DFT results

electron-impact ion-pair formation from gas-phase PbBr2 giving PbBr⁺ and Br⁻ | PBE0-D3(BJ)//ωB97X-D3(BJ) (remark: not checked against measurements) | thermochemical onset at 0 K: 6.99 eV
the gas-phase dissociative ionization e⁻ + GaHF2 → GaHF⁺ + F + 2 e⁻ | r²SCAN-D4//ωB97X-D3(BJ) (remark: not checked against measurements) | thermochemical onset at 0 K: 13.45 eV
gas-phase ion-pair formation e⁻ + AlCl2(SMe) → AlCl2⁺ + SMe⁻ + e⁻ | B2GP-PLYP-D3(BJ)//ωB97X-D3(BJ) (remark: not checked against measurements) | thermochemical onset at 0 K: 9.83 eV
loss of Br⁻ from AlBr2 on gas-phase electron attachment to leave neutral AlBr | CCSD(T)//ωB97X-D3(BJ) (remark: not checked against measurements) | thermochemical onset at 0 K: -0.96 eV
gas-phase electron collision with CHF=CH that yields a singly charged atomic hydrogen cation, neutral C2HF and 2 free electrons, parent molecule: 2-fluorovinyl radical | CCSD(T)//ωB97X-D3(BJ) (remark: not checked against measurements) | thermochemical onset at 0 K: 15.63 eV
gas-phase dissociative ionization e⁻ + ScHEt2 → ScEt2⁺ (rearranged) + H + 2 e⁻ | CCSD(T)//ωB97X-D3(BJ) (remark: not checked against measurements) | thermochemical onset at 0 K: 8.60 eV
the gas-phase dissociative electron attachment e⁻ + GeHMe2Cl → GeHMeCl⁻ + CH3 | PBE0-D3(BJ)//ωB97X-D3(BJ) (remark: not checked against measurements) | thermochemical onset at 0 K: 1.28 eV
F-atom loss on electron ionization of gaseous LuOF (products: LuO⁺ + F + 2 e⁻) | PBE0-D3(BJ)//ωB97X-D3(BJ) (remark: not checked against measurements) | thermochemical onset at 0 K: 12.42 eV
electron-induced breakup of a free Ta(CF3)Cl4 molecule into structurally rearranged Ta(CF3)Cl3⁺, a neutral chlorine atom and 2 outgoing electrons | PBE0-D3(BJ)//ωB97X-D3(BJ) (remark: not checked against measurements) | thermochemical onset at 0 K: 10.56 eV
gas-phase DEA channel PH(CF3) + e⁻ → PH⁻ + CF3 | ωB97M-V//ωB97X-D3(BJ) (remark: not checked against measurements) | thermochemical onset at 0 K: 1.92 eV
electron-impact ion-pair formation from gas-phase CFCl2I giving CFClI⁺ and Cl⁻ | PBE0-D3(BJ)//ωB97X-D3(BJ) (remark: not checked against measurements) | thermochemical onset at 0 K: 7.47 eV
the gas-phase ion-pair formation e⁻ + SiH2 → SiH⁺ + H⁻ + e⁻ | PBE0-D3(BJ)//ωB97X-D3(BJ) (remark: not checked against measurements) | thermochemical onset at 0 K: 10.58 eV
gas-phase dissociative ionization e⁻ + YH(OEt)2 → YH(OEt)⁺ + OEt + 2 e⁻ | B2GP-PLYP-D3(BJ)//ωB97X-D3(BJ) (remark: not checked against measurements; a structure keeps a stray imaginary mode) | thermochemical onset at 0 K: 10.61 eV
electron-attachment-induced fragmentation of vapor-phase AlHCl into AlH⁻ and neutral Cl | CCSD(T)//ωB97X-D3(BJ) (remark: not checked against measurements) | thermochemical onset at 0 K: 3.39 eV
the gas-phase dissociative electron attachment e⁻ + FeOBr2 → FeOBr + Br⁻ | B2GP-PLYP-D3(BJ)//ωB97X-D3(BJ) (remark: not checked against measurements; the double hybrid and the other functionals disagree; spin-contaminated) | thermochemical onset at 0 K: -2.47 eV
gas-phase formation of the bare Y⁺ ion via e⁻ + Y(SH) → Y⁺ + SH + 2e⁻ | PBE0-D3(BJ)//ωB97X-D3(BJ) (remark: not checked against measurements; a ground state's spin is unsure) | thermochemical onset at 0 K: 10.05 eV